First-principles data

With r2SCAN, we obtain for a Ga atom (bonded to 4 O; 2.90 Å from the defect) at interstitial H (charge -1; as H on metal; nearest metals Ga at 1.6 Å, Ga at 2.9 Å, In at 2.9 Å, In at 3.0 Å and Ga at 3.2 Å) in amorphous In-Ga oxide (In:Ga = 3:1) (remark: such values missed their lab check; a learned potential made the glass; usually not the lowest form at this charge) a quadrupole coupling C_Q of ⁷¹Ga of 15.5 MHz and a field-gradient asymmetry η of 0.69.
Calculations on an O atom (bonded to 1 In, 1 Ga and 2 Zn; to 1 Ga and 2 Zn without the defect; 2.94 Å from the defect) at two interstitial H from a split H2 (charge 0; as one H on metal and a hydroxyl; the metals nearest to either H are Zn at 1.6 Å, In at 2.7 Å, In at 2.8 Å, Zn at 2.8 Å and In at 3.1 Å) in amorphous indium gallium zinc oxide with an atomic ratio of In:Ga:Zn = 2:1:2 with r2SCAN (remark: such values missed their lab check; a learned potential made the glass) yield a quadrupole coupling C_Q of ¹⁷O of -2.29 MHz and a field-gradient asymmetry η of 0.57.